Computed values

rev-vdW-DF2 predicts that the reaction Ir(CH2CHCH2)3* → Ir(CH2CHCH2)2(CH2CCH2)* + H* on Ir(111) precovered with 7.4 O per nm² (1.61 nm² cell) (remark: the barrier may be far too high, as the path may not begin at the reactant's lowest pose) has a C–H distance in the transition state, breaking bond of 1.70 Å, a magnitude of the TS imaginary frequency with the slab atoms held fixed of 409 cm^-1, a q_ads(TS), net Bader charge of 0.33 e and a ZPE correction to the forward barrier of -0.20 eV.